DFT results

Formula, Symmetry, Case, Theory, Remark, Result
ZrHf2Sc2, "R-3m, No. 166", -, DFT-r2SCAN, -, calculated energy band gap 0.0 eV
CdCu2SiS2Te2, "C2, No. 5", -, DFT-HSE06, -, calculated widest gap in the density of states around EF 1.640 eV; calculated energy gap between occupied and unoccupied states 1.640 eV
Y3AuZn2, P-3m1, -, r2SCAN+rVV10, -, mean density of states in a window of roughly ±0.4 eV centred on EF 0.656 states/eV per atom
Rh4TiMg3, "R-3m, No. 166", "(10-10) surface, 3.8 Å film", DFT-r2SCAN, doubtful, mean density of states in a window of roughly ±0.2 eV centred on EF 0.622 states/eV per atom